compound & space group & case & theory & ionization energy [eV] \\
\hline
4H-BaGeO3 & P63/mmc & (10-12) surface & r2SCAN & 5.19 \\
GaAlS$_{3}$ & Cmc2$_{1}$ & (010) facet & r2SCAN+rVV10 & 6.89 \\
Os$_{5}$Ga$_{2}$Si$_{6}$ & I4$_{1}$22 & (001) facet & r2SCAN+rVV10 & 4.88 \\
(NH$_{4}$)$_{2}$C$_{4}$O$_{4}$ & C2/m & (111) facet & r2SCAN+rVV10 & 5.96 \\
CaBe$_{2}$As$_{2}$ & P$\bar{3}$m1 & (01$\bar{1}$1) facet & r2SCAN+rVV10 & 3.90 \\
Hg$_{2}$CdTeSe$_{2}$ & Cmc2$_{1}$ & (100) facet & r2SCAN+rVV10 & 5.55 \\
NaNO$_{3}$ & P2$_{1}$/m & (110) facet & r2SCAN+rVV10 & 6.95 \\
CrSi2P4 & R3m & (0001) surface & r2SCAN & 5.72 \\
RhSnCl$_{5}$ & P2$_{1}$ & (10$\bar{1}$) facet & r2SCAN & 7.14 \\
Rb$_{2}$CuAsSe$_{4}$ & I$\bar{4}$ & (100) facet & r2SCAN & 5.09 \\
InTaO4 & I41md & (100) surface & r2SCAN & 7.90 \\
SrLaAlTaO$_{5}$N & Imm2 & (100) facet & r2SCAN & 6.06 \\
Ti4RuO10 & P42/mnm & (100) surface & r2SCAN & 6.20 \\
Ga$_{5}$Al$_{3}$GeO$_{14}$ & C2/m & (10$\bar{1}$) facet & r2SCAN & 8.21 \\
Na$_{3}$La(O$_{2}$)$_{3}$ & P2$_{1}$3 & (100) facet & r2SCAN & 3.92 \\
Ga4Sb2O9 & Pbam & (010) surface & r2SCAN & 6.38 \\
ZnBe$_{2}$O$_{3}$ & I$\bar{4}$m2 & (116) facet & r2SCAN & 6.45 \\
Tl$_{4}$V$_{2}$O$_{7}$ & P$\bar{3}$m1 & (0001) facet & r2SCAN & 5.20 \\
Ca$_{10}$(O$_{2}$)(PO$_{4}$)$_{6}$ & P$\bar{3}$ & (0001) facet & r2SCAN & 4.76 \\
AgNi$_{2}$AlO$_{6}$ & C2/m & (001) facet, without spin polarization & r2SCAN & 4.96 \\
AcCu$_{8}$In$_{7}$O$_{16}$ & C2/m & (24$\bar{1}$) facet & r2SCAN & 4.71 \\
Li$_{2}$BaMg$_{2}$Si$_{2}$ & R$\bar{3}$m & (10$\bar{1}$1) facet & r2SCAN+rVV10 & 2.62 \\
MgGa2Se4 & P2/m & (001) surface & r2SCAN+rVV10 & 6.33 \\
Fe$_{2}$Mo$_{3}$O$_{12}$ & P$\bar{1}$ & (01$\bar{1}$) facet & r2SCAN+U+rVV10 & 8.75 \\